{"formula": "Pd₃AlPb₂Br₂", "sg": "Imm2, No. 44", "case": "external pressure of 4.5 GPa", "xc": "rev-vdW-DF2", "lattice constant a [Å]": 3.915, "lattice constant b [Å]": 4.361, "lattice constant c [Å]": 20.38, "density [g/cm³]": 8.787, "mean distance to the nearest neighbour [Å]": 2.682, "shortest distance from Br to its first shell of neighbours [Å]": 2.664}
{"formula": "PtMn", "sg": "P4/mmm", "case": "+1% biaxial strain in the (110) plane", "xc": "PBEsol", "remark": "not the ground state", "density of states within about 0.2 eV of the Fermi level [states/eV per atom]": 0.614, "mean Fermi velocity [10⁵ m/s]": 4.885, "spin polarisation near the Fermi level [%]": -5.14, "largest spin moment on one atom [μB]": 3.636, "energy relative to the unstrained cell [meV/atom]": 2.141, "mean in-plane stress, positive in tension [GPa]": 2.490, "observed": "unstrained PtMn (P4/mmm): ordered moment 4.3 μB (for Mn, neutron diffraction)"}